DFT results

compound  symmetry  theory  result
BaFeP  P4/nmm  r2SCAN+rVV10  calculated monolayer band gap 0.00 eV
AuSO4  Pbca  HSE06  calculated monolayer band gap 3.24 eV
ZrTeS  P63mc  HSE06  calculated monolayer band gap 0.43 eV
Y3Zr2N4 (yttrium zirconium nitride)  P-3m1  r2SCAN+rVV10  calculated monolayer band gap 0.00 eV
NiPdSe4  P2/m  r2SCAN+rVV10  calculated monolayer band gap 0.36 eV; calculated smallest direct gap of the isolated layer 0.91 eV
GdOAt  P4/nmm  r2SCAN+rVV10  calculated monolayer band gap 2.97 eV; calculated smallest direct gap of the isolated layer 3.03 eV; calculated Eg (monolayer, with SOC) 2.31 eV
PuB2O6  C2  HSE06  calculated monolayer band gap 3.60 eV
C3H6CdO6  C2/c  HSE06  calculated monolayer band gap 6.05 eV
Li2ReCl6 (lithium rhenium chloride)  R-3  r2SCAN+rVV10  calculated monolayer band gap 2.05 eV; calculated smallest direct gap of the isolated layer 2.05 eV; calculated Eg (monolayer, with SOC) 1.82 eV
Zr2TeSe3  C2/m  HSE06  calculated monolayer band gap 0.54 eV
PtNb8S20  C2/m  r2SCAN+rVV10  calculated monolayer band gap 0.00 eV
CmOI  P4/nmm  HSE06  calculated monolayer band gap 4.62 eV